## CTe2V2 (R-3m)
r²SCAN+rVV10 results
DOS at the Fermi level: 0.42 per eV per atom

## Y5Ni2 (C2/c)
DFT-r2SCAN results
DOS at the Fermi level: 1.12 per eV per atom